Relaxed structures from a DFT study of N in place of O at the head-to-tail 90° domain wall on (101) in tetragonal PbTiO3

They can include metastable forms and reference structures, such as a clean host or a free molecule. Learned potentials proposed many of the starting structures, and made any amorphous part.

The defect with the wall at one place (NO155Pb52Ti52, charge -1), relaxed in r2SCAN+rVV10:
260
Lattice="5.7218 7.7498 0 -5.7218 7.7498 0 3.587 -0.0001 37.0891" pbc="T T T"
O -4.201 5.813 0.402
O 1.519 5.813 0.4
O -4.202 9.688 0.4
O 1.52 9.688 0.4
O -1.329 1.938 0.455
O -1.329 5.813 0.455
O -1.33 9.688 0.455
O -1.33 13.563 0.456
O 0.125 3.875 1.822
O 0.125 7.75 1.822
O 5.847 7.75 1.823
O 0.125 11.625 1.823
Ti -0.074 1.938 2.068
Ti -0.074 5.813 2.068
Ti -0.074 9.688 2.068
Ti -0.074 13.563 2.069
Pb 2.68 3.875 2.195
Pb -3.041 7.75 2.194
Pb 2.68 7.751 2.195
Pb 2.681 11.626 2.194
O 1.474 5.813 3.25
O 1.474 1.938 3.25
O -1.388 5.813 3.268
O 4.334 5.813 3.268
O -1.388 9.688 3.268
O 1.474 9.687 3.25
O 4.334 9.688 3.268
O 1.473 13.563 3.251
O 2.792 3.875 4.667
O -2.93 7.75 4.667
O 2.792 7.75 4.667
O 2.792 11.625 4.667
Ti -3.181 5.813 4.93
Ti 2.541 5.813 4.93
Ti -3.181 9.688 4.93
Ti 2.541 9.688 4.93
Pb -0.44 3.875 5.04
Pb -0.44 7.75 5.04
Pb 5.282 7.75 5.04
Pb -0.44 11.625 5.04
O 1.234 1.938 6.111
O -1.618 5.813 6.104
O 1.233 5.813 6.111
O 4.104 5.813 6.104
O -1.618 9.688 6.104
O 1.233 9.688 6.111
O 4.104 9.688 6.104
O 1.234 13.563 6.111
O -0.312 3.875 7.527
O -0.313 7.75 7.527
O 5.409 7.75 7.527
O -0.313 11.625 7.527
Ti -0.568 1.938 7.789
Ti -0.568 5.813 7.789
Ti -0.568 9.688 7.789
Ti -0.568 13.563 7.789
Pb 2.172 3.875 7.908
Pb -3.55 7.75 7.909
Pb 2.172 7.75 7.908
Pb 2.172 11.625 7.909
O 1 1.938 8.959
O -1.878 5.813 8.967
O 1 5.813 8.958
O 3.844 5.813 8.968
O -1.877 9.688 8.967
O 1 9.688 8.959
O 3.844 9.688 8.967
O 1 13.563 8.959
O 2.299 3.875 10.383
O -3.423 7.75 10.383
O 2.299 7.75 10.383
O 2.299 11.625 10.383
Ti 2.059 1.938 10.652
Ti 2.059 5.813 10.651
Ti 2.059 9.688 10.652
Ti 2.058 13.563 10.652
Pb -0.927 3.875 10.765
Pb -0.927 7.751 10.765
Pb 4.795 7.75 10.765
Pb -0.927 11.625 10.765
O 0.739 1.938 11.828
O -2.104 5.813 11.813
O 0.738 5.813 11.827
O 3.618 5.813 11.814
O -2.104 9.688 11.813
O 0.739 9.688 11.828
O 3.618 9.687 11.813
O 0.738 13.563 11.828
O -0.785 3.875 13.223
O -0.785 7.75 13.223
O 4.936 7.75 13.223
O -0.786 11.625 13.223
Ti -0.956 5.813 13.508
Ti 4.767 5.813 13.509
Ti -0.956 9.688 13.509
Ti 4.766 9.688 13.509
Pb 1.793 3.876 13.603
Pb -3.928 7.751 13.604
Pb 1.793 7.751 13.603
Pb 1.794 11.626 13.604
O 0.553 1.938 14.638
O 0.553 5.813 14.636
O 0.553 9.688 14.638
O 0.553 13.563 14.639
O -2.321 5.813 14.694
O 3.401 5.813 14.695
O -2.321 9.688 14.694
O 3.401 9.688 14.694
O 1.957 3.875 16.061
O -3.765 7.75 16.062
O 1.957 7.751 16.061
O 1.957 11.626 16.062
Ti 2.141 1.939 16.334
Ti 2.141 5.813 16.334
Ti 2.141 9.688 16.335
Ti 2.141 13.563 16.335
Pb -0.624 3.875 16.472
Pb 5.098 7.75 16.476
Pb -0.624 7.753 16.472
Pb -0.624 11.627 16.476
O 0.608 1.937 17.502
O -2.249 5.813 17.51
O 0.606 5.813 17.498
O 3.47 5.813 17.513
O -2.251 9.689 17.512
O 0.608 9.69 17.502
O 3.47 9.688 17.513
O 0.609 13.563 17.505
O -0.701 3.875 18.916
O -0.701 7.752 18.916
O 5.02 7.75 18.922
O -0.702 11.626 18.921
Ti -0.461 5.813 19.199
Ti 5.262 5.813 19.211
Ti -0.461 9.688 19.206
Ti 5.261 9.689 19.206
Pb 2.515 3.878 19.336
Pb 2.515 7.749 19.336
Pb -3.208 7.756 19.327
Pb 2.514 11.621 19.327
O 0.857 1.933 20.37
O -2.014 5.813 20.358
O 0.861 5.813 20.359
O 3.711 5.813 20.366
O -2.012 9.685 20.365
O 0.857 9.693 20.37
O 3.71 9.692 20.366
O 0.858 13.563 20.377
O 2.423 3.87 21.793
O -3.308 7.747 21.785
O 2.423 7.757 21.793
O 2.414 11.629 21.784
Ti 2.666 1.934 22.08
Ti 2.661 5.814 22.085
Ti 2.666 9.693 22.08
Ti 2.656 13.563 22.06
Pb -0.076 3.889 22.211
Pb -0.077 7.738 22.211
Pb 5.637 7.76 22.209
Pb -0.085 11.616 22.209
O 1.109 1.922 23.237
O -1.736 5.812 23.215
O 1.112 5.813 23.204
O -1.735 9.694 23.238
O 1.109 9.705 23.237
O 3.987 9.683 23.238
O 1.108 13.563 23.248
O 3.977 5.814 23.258
O -0.156 3.864 24.637
O -0.156 7.763 24.637
O 5.507 7.753 24.673
O -0.215 11.623 24.673
Ti 5.751 5.813 24.933
Ti 0.053 9.687 24.944
Ti 5.775 9.689 24.943
Ti 0.038 5.813 24.99
Pb 3.009 3.864 25.065
Pb -2.662 7.678 25.088
Pb 3.009 7.762 25.065
Pb 3.061 11.699 25.087
O 1.351 1.949 26.13
N -1.496 5.814 26.139
O 1.405 5.813 26.134
O 4.199 5.813 26.108
O -1.508 9.661 26.122
O 1.351 9.678 26.131
O 4.213 9.715 26.122
O 1.317 13.563 26.134
O 2.894 3.871 27.532
O 2.894 7.755 27.532
O -2.869 7.761 27.587
O 2.854 11.615 27.588
Ti 3.14 1.934 27.799
Ti 3.13 5.813 27.78
Ti 3.14 9.693 27.799
Ti 3.195 13.563 27.778
Pb 0.39 3.888 27.9
Pb 0.39 7.739 27.901
Pb 6.13 7.734 27.912
Pb 0.409 11.642 27.913
O 1.569 1.955 28.983
O -1.265 5.814 29.036
O 1.568 5.813 28.968
O 4.425 5.813 28.981
O -1.284 9.68 28.993
O 1.569 9.672 28.983
O 4.438 9.696 28.993
O 1.529 13.563 28.98
O 0.254 3.878 30.408
O 0.254 7.749 30.408
O 5.974 7.756 30.406
O 0.252 11.62 30.406
Ti 0.51 5.813 30.645
Ti 6.25 5.813 30.637
Ti 0.521 9.685 30.645
Ti 6.242 9.691 30.645
Pb -2.218 7.744 30.747
Pb 3.504 11.632 30.747
Pb 3.504 3.879 30.752
Pb 3.504 7.747 30.751
O 1.82 1.939 31.84
O -1.051 5.813 31.842
O 1.82 5.813 31.832
O 4.659 5.813 31.824
O -1.058 9.685 31.829
O 1.82 9.687 31.84
O 4.664 9.691 31.829
O 1.827 13.563 31.837
O 3.355 3.875 33.251
O -2.367 7.75 33.257
O 3.355 7.751 33.251
O 3.354 11.626 33.257
Ti 3.606 1.936 33.494
Ti 3.607 5.813 33.492
Ti 3.606 9.689 33.494
Ti 3.606 13.563 33.5
Pb 0.875 3.876 33.597
Pb 0.875 7.749 33.596
Pb 6.597 7.75 33.597
Pb 0.875 11.625 33.597
O 2.035 1.939 34.672
O -0.808 5.813 34.698
O 2.035 5.813 34.67
O 4.915 5.813 34.689
O -0.807 9.688 34.691
O 2.035 9.687 34.672
O 4.915 9.688 34.691
O 2.034 13.563 34.673
O 0.715 3.875 36.081
O 0.715 7.75 36.081
O 6.436 7.75 36.08
O 0.715 11.625 36.08
Ti 0.895 5.813 36.344
Ti 6.618 5.813 36.345
Ti 0.896 9.688 36.344
Ti 6.618 9.688 36.344
Pb 3.878 3.875 36.421
Pb -1.843 7.751 36.422
Pb 3.878 7.75 36.42
Pb 3.878 11.625 36.422

The defect with the wall at one place (NO155Pb52Ti52, charge -1), relaxed in r2SCAN+rVV10:
260
Lattice="5.7218 7.7498 0 -5.7218 7.7498 0 2.1353 -0.0001 37.0891" pbc="T T T"
O 1.127 1.938 0.371
O -1.722 5.813 0.428
O 1.127 5.813 0.37
O 4.001 5.813 0.426
O -1.722 9.688 0.427
O 1.127 9.687 0.371
O 4 9.688 0.427
O 1.126 13.563 0.37
O -0.279 3.876 1.795
O -0.279 7.75 1.795
O 5.443 7.751 1.795
O -0.279 11.625 1.795
Ti -0.465 1.939 2.068
Ti -0.467 5.813 2.068
Ti -0.465 9.687 2.068
Ti -0.466 13.563 2.067
Pb 2.299 3.876 2.208
Pb -3.423 7.751 2.211
Pb 2.299 7.75 2.208
Pb 2.299 11.625 2.211
O 1.068 1.938 3.238
O -1.794 5.813 3.249
O 1.069 5.813 3.235
O 3.927 5.813 3.243
O -1.794 9.687 3.247
O 1.068 9.688 3.238
O 3.928 9.689 3.247
O 1.068 13.563 3.237
O 2.377 3.876 4.653
O -3.348 7.751 4.657
O 2.376 7.75 4.653
O 2.374 11.625 4.656
Ti -3.591 5.813 4.942
Ti 2.133 5.813 4.939
Ti -3.588 9.689 4.943
Ti 2.133 9.687 4.943
Pb -0.84 3.875 5.071
Pb -0.84 7.751 5.071
Pb 4.883 7.756 5.063
Pb -0.839 11.62 5.064
O 0.817 1.941 6.107
O -2.042 5.813 6.105
O 0.813 5.813 6.102
O 3.689 5.813 6.094
O -2.035 9.688 6.102
O 0.817 9.685 6.107
O 3.687 9.687 6.101
O 0.813 13.563 6.106
O -0.749 3.875 7.529
O -0.749 7.75 7.53
O 4.99 7.754 7.521
O -0.731 11.621 7.522
Ti -0.993 5.813 7.811
Ti -0.988 9.686 7.815
Ti 4.733 9.69 7.814
Ti -0.971 13.563 7.789
Pb 1.765 3.886 7.963
Pb 1.766 7.74 7.963
Pb -3.958 7.76 7.954
Pb 1.764 11.616 7.954
O 0.566 1.939 8.974
O -2.294 5.813 8.999
O 0.556 5.812 8.963
O 3.445 5.813 8.958
O -2.31 9.698 8.974
O 0.566 9.686 8.974
O 3.412 9.677 8.974
O 0.579 13.563 8.964
O 1.864 3.859 10.398
O -3.881 7.749 10.406
O 1.864 7.766 10.399
O 1.839 11.627 10.405
Ti 1.619 1.926 10.688
Ti 1.553 5.813 10.722
Ti 1.619 9.7 10.688
Ti 1.599 13.563 10.679
Pb -1.292 3.936 10.827
Pb -1.293 7.692 10.826
Pb 4.334 7.744 10.792
Pb -1.388 11.633 10.792
O 0.297 1.957 11.856
O -2.592 5.813 11.865
N 0.231 5.812 11.91
O 3.185 5.812 11.86
O -2.562 9.702 11.866
O 0.297 9.669 11.856
O 3.159 9.674 11.866
O 0.285 13.563 11.852
O -1.267 3.858 13.303
O 4.489 7.747 13.276
O -1.266 7.768 13.302
O -1.231 11.629 13.277
Ti -1.469 5.814 13.512
Ti 4.229 5.813 13.525
Ti -1.501 9.699 13.54
Ti 4.22 9.677 13.541
Pb 1.231 3.929 13.589
Pb 1.232 7.699 13.59
Pb -4.459 7.747 13.65
Pb 1.263 11.63 13.651
O 0.07 1.927 14.716
O -2.797 5.814 14.717
O 0.06 5.813 14.749
O 2.917 5.813 14.709
O -2.796 9.694 14.737
O 0.071 9.699 14.716
O 2.926 9.683 14.737
O 0.084 13.564 14.705
O -4.317 7.751 16.129
O 1.404 11.626 16.129
O 1.393 3.879 16.154
O 1.394 7.747 16.153
Ti 1.135 1.952 16.367
Ti 1.135 5.814 16.396
Ti 1.135 9.675 16.367
Ti 1.147 13.564 16.373
Pb -1.849 3.881 16.473
Pb -1.849 7.746 16.473
Pb 3.874 7.755 16.486
Pb -1.848 11.622 16.486
O -0.16 1.935 17.57
O -3.003 5.814 17.56
O -0.162 5.814 17.594
O 2.721 5.814 17.562
O -3.004 9.686 17.56
O -0.16 9.691 17.57
O 2.718 9.691 17.56
O -0.155 13.564 17.567
O -1.689 3.876 18.986
O -1.689 7.751 18.986
O 4.033 7.751 18.982
O -1.689 11.626 18.982
Ti -1.933 5.813 19.228
Ti 3.787 5.813 19.229
Ti -1.938 9.686 19.223
Ti 3.783 9.691 19.224
Pb 0.793 3.873 19.329
Pb 0.793 7.754 19.329
Pb 6.516 7.753 19.324
Pb 0.794 11.623 19.324
O 2.477 1.939 20.422
O -0.368 5.813 20.409
O 2.478 5.813 20.424
O 5.356 5.814 20.402
O -0.366 9.69 20.402
O 2.477 9.689 20.422
O 5.356 9.688 20.403
O 2.478 13.563 20.422
O 0.96 3.875 21.814
O 0.96 7.751 21.813
O 6.682 7.751 21.811
O 0.96 11.626 21.811
Ti 0.778 1.938 22.075
Ti 0.779 5.813 22.077
Ti 0.778 9.689 22.075
Ti 0.779 13.563 22.074
Pb 3.518 3.874 22.152
Pb -2.204 7.75 22.151
Pb 3.518 7.752 22.152
Pb 3.517 11.626 22.151
O 2.291 1.937 23.22
O 2.292 5.813 23.221
O 2.291 9.689 23.22
O 2.291 13.563 23.22
O -0.58 5.813 23.279
O 5.141 5.813 23.275
O -0.581 9.689 23.276
O 5.141 9.687 23.276
O 3.686 3.875 24.642
O -2.035 7.75 24.643
O 3.686 7.751 24.642
O 3.686 11.626 24.643
Ti -1.839 5.813 24.889
Ti 3.883 5.813 24.888
Ti -1.839 9.687 24.889
Ti 3.883 9.688 24.889
Pb 1.127 3.875 25.014
Pb 1.127 7.75 25.014
Pb 6.849 7.75 25.014
Pb 1.127 11.626 25.014
O 2.336 1.938 26.07
O -0.524 5.813 26.089
O 2.336 5.813 26.07
O 5.198 5.813 26.087
O -0.524 9.688 26.088
O 2.336 9.688 26.07
O 5.198 9.688 26.088
O 2.336 13.563 26.07
O 1.018 3.875 27.487
O 1.018 7.75 27.487
O 6.739 7.75 27.487
O 1.017 11.625 27.487
Ti 1.269 1.938 27.75
Ti 1.269 5.813 27.75
Ti 1.269 9.688 27.75
Ti 1.269 13.563 27.75
Pb 4.249 3.876 27.859
Pb -1.472 7.75 27.859
Pb 4.25 7.75 27.859
Pb 4.25 11.625 27.859
O 2.576 1.938 28.931
O -0.294 5.813 28.924
O 2.576 5.813 28.93
O 5.428 5.813 28.923
O -0.294 9.688 28.923
O 2.576 9.688 28.931
O 5.428 9.688 28.923
O 2.576 13.563 28.931
O 4.123 3.875 30.347
O -1.599 7.75 30.347
O 4.123 7.75 30.347
O 4.123 11.625 30.347
Ti -1.343 5.813 30.609
Ti 4.379 5.813 30.608
Ti -1.343 9.688 30.608
Ti 4.379 9.688 30.608
Pb 1.639 3.875 30.728
Pb 1.639 7.75 30.728
Pb 7.361 7.75 30.728
Pb 1.639 11.625 30.728
O 2.811 1.938 31.779
O -0.033 5.813 31.788
O 2.811 5.813 31.779
O 5.689 5.813 31.787
O -0.033 9.688 31.787
O 2.811 9.688 31.778
O 5.689 9.688 31.787
O 2.811 13.563 31.779
O 1.514 3.875 33.204
O 1.513 7.75 33.203
O 7.235 7.75 33.203
O 1.513 11.625 33.203
Ti 1.754 1.938 33.472
Ti 1.754 5.813 33.472
Ti 1.754 9.688 33.472
Ti 1.754 13.563 33.472
Pb 4.739 3.875 33.585
Pb -0.982 7.75 33.586
Pb 4.739 7.75 33.585
Pb 4.74 11.625 33.585
O 3.074 1.938 34.649
O 0.195 5.813 34.635
O 3.074 5.813 34.648
O 5.917 5.813 34.633
O 0.195 9.688 34.634
O 3.074 9.688 34.648
O 5.917 9.688 34.634
O 3.074 13.563 34.648
O 4.6 3.875 36.044
O -1.122 7.75 36.045
O 4.6 7.75 36.044
O 4.6 11.625 36.044
Ti -0.952 5.813 36.331
Ti 4.77 5.813 36.329
Ti -0.952 9.688 36.33
Ti 4.77 9.688 36.33
Pb 2.021 3.876 36.425
Pb 2.021 7.75 36.425
Pb 7.742 7.751 36.425
Pb 2.021 11.625 36.425

The defect with the wall at one place (NO155Pb52Ti52, charge -1), relaxed in r2SCAN+rVV10:
260
Lattice="5.7218 7.7498 0 -5.7218 7.7498 0 3.587 -0.0001 37.0891" pbc="T T T"
O -1.312 1.938 0.44
O -4.186 5.813 0.385
O -1.312 5.813 0.44
O 1.535 5.813 0.385
O -4.186 9.688 0.385
O -1.313 9.688 0.44
O 1.536 9.688 0.385
O -1.312 13.563 0.44
O 0.136 3.875 1.808
O 0.136 7.75 1.808
O 5.858 7.75 1.808
O 0.136 11.625 1.808
Ti -0.056 1.938 2.07
Ti -0.056 5.813 2.07
Ti -0.056 9.688 2.07
Ti -0.056 13.563 2.07
Pb 2.702 3.876 2.204
Pb -3.019 7.751 2.204
Pb 2.702 7.75 2.204
Pb 2.703 11.625 2.204
O 1.485 1.938 3.243
O 1.484 5.813 3.243
O 1.485 9.688 3.243
O 1.485 13.563 3.243
O -1.378 5.813 3.257
O 4.344 5.813 3.257
O -1.378 9.688 3.257
O 4.344 9.688 3.257
O 2.8 3.876 4.66
O -2.922 7.751 4.66
O 2.8 7.75 4.66
O 2.8 11.625 4.66
Ti -3.166 5.813 4.937
Ti 2.556 5.813 4.937
Ti -3.166 9.688 4.937
Ti 2.556 9.688 4.937
Pb -0.422 3.876 5.056
Pb -0.422 7.751 5.056
Pb 5.3 7.75 5.056
Pb -0.422 11.626 5.056
O 1.242 1.938 6.107
O -1.608 5.813 6.102
O 1.242 5.813 6.107
O 4.113 5.813 6.104
O -1.609 9.688 6.103
O 1.242 9.688 6.107
O 4.113 9.688 6.103
O 1.242 13.563 6.106
O -0.305 3.876 7.525
O -0.305 7.75 7.525
O 5.417 7.75 7.525
O -0.305 11.625 7.525
Ti -0.551 1.938 7.802
Ti -0.552 5.813 7.801
Ti -0.551 9.688 7.802
Ti -0.552 13.563 7.802
Pb 2.191 3.875 7.93
Pb -3.529 7.751 7.928
Pb 2.191 7.751 7.931
Pb 2.193 11.625 7.929
O 1.01 1.939 8.963
O -1.869 5.813 8.967
O 1.01 5.813 8.964
O 3.856 5.813 8.973
O -1.866 9.689 8.971
O 1.01 9.687 8.962
O 3.855 9.687 8.971
O 1.011 13.563 8.96
O 2.311 3.877 10.387
O 2.31 7.749 10.387
O -3.411 7.752 10.384
O 2.311 11.624 10.385
Ti 2.08 1.938 10.67
Ti 2.079 5.813 10.669
Ti 2.08 9.688 10.67
Ti 2.08 13.563 10.665
Pb -0.902 3.87 10.792
Pb -0.902 7.756 10.792
Pb 4.822 7.751 10.794
Pb -0.9 11.625 10.793
O 0.753 1.939 11.834
O -2.087 5.813 11.816
O 0.754 5.813 11.836
O 3.63 5.813 11.831
O -2.091 9.69 11.826
O 0.753 9.688 11.834
O 3.631 9.685 11.826
O 0.753 13.563 11.83
O -0.767 3.869 13.233
O 4.952 7.747 13.236
O -0.766 7.757 13.233
O -0.77 11.629 13.235
Ti -0.929 5.813 13.521
Ti 4.783 5.813 13.531
Ti -0.933 9.698 13.54
Ti 4.789 9.678 13.54
Pb 1.81 3.867 13.635
Pb -3.879 7.742 13.639
Pb 1.81 7.761 13.635
Pb 1.843 11.635 13.639
O 0.584 13.562 14.644
O 0.575 1.943 14.654
O -2.286 5.814 14.682
O 0.58 5.813 14.661
O 3.435 5.814 14.734
O -2.302 9.695 14.716
O 0.575 9.684 14.653
O 3.42 9.681 14.716
O 1.955 3.874 16.092
O -3.721 7.765 16.059
O 1.954 7.753 16.092
O 2.002 11.612 16.058
Ti 2.145 1.942 16.364
Ti 2.124 5.814 16.353
Ti 2.145 9.685 16.364
Ti 2.112 13.563 16.4
Pb -0.657 3.876 16.49
Pb 5.14 7.682 16.516
Pb -0.657 7.752 16.49
Pb -0.583 11.697 16.517
O 0.615 1.914 17.546
O -2.203 5.813 17.547
O 0.602 5.813 17.528
O 0.615 9.713 17.547
O 3.428 5.813 17.565
O -2.26 9.671 17.558
O 3.462 9.705 17.559
N 0.62 13.563 17.564
O -0.719 3.874 18.944
O -0.718 7.754 18.944
O 4.965 7.763 19.002
O -0.758 11.614 19.002
Ti -0.487 5.814 19.2
Ti 5.295 5.814 19.204
Ti -0.476 9.691 19.219
Ti 5.245 9.686 19.219
Pb 2.513 3.893 19.324
Pb -3.228 7.738 19.31
Pb 2.513 7.734 19.324
Pb 2.493 11.639 19.31
O 0.824 1.933 20.411
O -2.042 5.814 20.388
O 0.812 5.813 20.397
O 3.643 5.814 20.401
O -2.039 9.669 20.403
O 0.824 9.694 20.411
O 3.683 9.707 20.404
O 0.84 13.563 20.454
O 2.365 3.871 21.826
O -3.357 7.749 21.828
O 2.365 7.756 21.826
O 2.365 11.628 21.828
Ti 2.637 1.936 22.063
Ti 2.643 5.813 22.057
Ti 2.637 9.691 22.063
Ti 2.625 13.563 22.063
Pb -0.104 3.878 22.174
Pb -0.104 7.748 22.174
Pb 5.617 7.745 22.17
Pb -0.105 11.63 22.17
O 1.058 1.936 23.248
O 1.053 5.813 23.242
O 1.058 9.691 23.248
O -1.791 5.813 23.254
O 3.938 5.813 23.259
O -1.791 9.687 23.262
O 3.931 9.689 23.262
O 1.065 13.563 23.26
O -0.246 3.875 24.672
O -0.246 7.751 24.672
O 5.475 7.75 24.678
O -0.247 11.626 24.679
Ti 0.023 5.813 24.913
Ti 5.744 5.813 24.921
Ti 0.023 9.689 24.915
Ti 5.744 9.686 24.915
Pb 3.004 3.875 25.025
Pb -2.717 7.75 25.024
Pb 3.004 7.75 25.025
Pb 3.005 11.626 25.024
O 1.321 1.939 26.108
O -1.554 5.813 26.095
O 1.321 5.813 26.106
O 4.166 5.813 26.098
O -1.554 9.687 26.097
O 1.321 9.687 26.109
O 4.167 9.689 26.097
O 1.32 13.563 26.116
O 2.865 3.875 27.523
O -2.857 7.75 27.524
O 2.865 7.75 27.524
O 2.865 11.625 27.524
Ti 3.131 1.938 27.769
Ti 3.13 5.813 27.77
Ti 3.131 9.688 27.769
Ti 3.13 13.563 27.768
Pb 0.391 3.875 27.881
Pb 0.391 7.75 27.881
Pb 6.113 7.75 27.883
Pb 0.391 11.625 27.883
O 1.556 1.938 28.948
O 1.556 5.813 28.947
O 1.556 9.687 28.948
O 1.557 13.563 28.949
O -1.29 5.813 28.959
O 4.431 5.813 28.96
O -1.29 9.688 28.96
O 4.431 9.688 28.96
O 0.257 3.875 30.374
O 0.257 7.75 30.374
O 5.979 7.75 30.375
O 0.257 11.625 30.375
Ti 0.518 5.813 30.626
Ti 6.241 5.813 30.627
Ti 0.519 9.687 30.626
Ti 6.241 9.688 30.626
Pb 3.502 3.875 30.739
Pb -2.22 7.75 30.739
Pb 3.502 7.75 30.739
Pb 3.502 11.625 30.738
O 1.826 1.938 31.81
O -1.053 5.813 31.801
O 1.825 5.812 31.81
O 4.669 5.813 31.802
O -1.053 9.687 31.802
O 1.826 9.687 31.81
O 4.669 9.688 31.802
O 1.826 13.563 31.811
O 3.37 3.875 33.227
O -2.352 7.75 33.227
O 3.37 7.75 33.227
O 3.37 11.625 33.227
Ti 3.615 1.938 33.485
Ti 3.615 5.813 33.485
Ti 3.615 9.688 33.485
Ti 3.615 13.563 33.484
Pb 0.881 3.875 33.593
Pb 0.881 7.75 33.593
Pb 6.603 7.75 33.593
Pb 0.881 11.625 33.593
O 2.052 1.938 34.652
O -0.79 5.813 34.668
O 2.052 5.813 34.652
O 4.932 5.813 34.669
O -0.79 9.687 34.669
O 2.052 9.688 34.652
O 4.932 9.688 34.669
O 2.052 13.563 34.652
O 0.736 3.875 36.062
O 0.735 7.75 36.062
O 6.457 7.75 36.062
O 0.735 11.625 36.062
Ti 0.909 5.813 36.339
Ti 6.63 5.813 36.339
Ti 0.909 9.688 36.339
Ti 6.631 9.688 36.339
Pb 3.884 3.875 36.426
Pb -1.838 7.75 36.426
Pb 3.884 7.75 36.426
Pb 3.884 11.625 36.426
